First-principles data

gas-phase dissociative ionization e⁻ + W(OMe)3 → W(OMe)2 + OCH3⁺ (rearranged) + 2 e⁻ by B2GP-PLYP-D3(BJ)//ωB97X-D3(BJ) (remark: not checked against measurements; a ground state's spin is unsure) => thermochemical threshold energy at 0 K 10.85 eV
gaseous In(OH), name: hydroxoindium by binary-encounter-Bethe (BEB) theory on Hartree-Fock orbitals with an ωB97M-V threshold (remark: not checked against measurements) => electron-impact ionization rate coefficient (Maxwellian electrons, kT = 2 eV) 2.7e-16 m³/s, electron-impact ionization rate coefficient (Maxwellian electrons, kT = 3 eV) 1.8e-15 m³/s, electron-impact ionization rate coefficient (Maxwellian electrons, kT = 5 eV) 9.9e-15 m³/s, electron-impact ionization rate coefficient (Maxwellian electrons, kT = 10 eV) 4.5e-14 m³/s
alpha-quartz silicon dioxide in P3221, interstitial Fe atom, charge +1, spin 3/2, about C2 symmetry, nucleus: Fe with 4 O at 2.11 Å, part of the defect and with the most spin by DD-PBE0 on HSE06 geometries => net spin on the atom (in its Voronoi cell) 2.928 electrons
the reaction HfCl3* → HfCl2* + Cl* on Si-terminated HfSi(210) (axes b < c < a) by harmonic transition-state theory on RPBE//rev-vdW-DF2 => log10 of the forward rate constant in s⁻¹ (200 °C) 1.0, log10 of the forward rate constant in s⁻¹ (300 °C) 3.0, log10 of the forward rate constant in s⁻¹ (400 °C) 4.4, log10 of the backward rate constant in s⁻¹ (300 °C, per site at unit coverages) 8.4
gaseous Zr(NHMe)3, name: tris(methylamido)zirconium by ωB97M-V//ωB97X-D3(BJ) (remark: not checked against measurements) => adiabatic ionization energy 5.34 eV
gaseous AlH(SiH3)⁻, singlet, anion of: hydrido(silyl)aluminium by ωB97X-D3(BJ) => Hirshfeld charge on the Al atom -0.29 e, Hirshfeld charge on the lone H on the central Al -0.25 e, Hirshfeld charge on the silyl ligand -0.46 e
wz-AlN with a cation-site In concentration of 8.33%, (0001) film, -1% epitaxial strain, one Al44In4N48 SQS supercell by DFT (PBEsol) (remark: not checked against measurements) => longitudinal sound speed along c at open circuit 10.21 km/s
H interstitial in amorphous In-Ga-Zn-O (In:Ga:Zn = 2:1:2), averaged over samples by HSE06 (relaxed in HSE06) + transition-state theory with r2SCAN prefactors (remark: a learned potential made the glass; the activation energy is too high, to judge by measurements) => log10 of the defect's diffusivity in cm²/s (charge +1, at 100 °C) -18.3, log10 of the defect's diffusivity in cm²/s (charge +1, at 200 °C) -14.7, log10 of the defect's diffusivity in cm²/s (charge +1, at 300 °C) -12.3, log10 of the defect's diffusivity in cm²/s (charge +1, at 400 °C) -10.7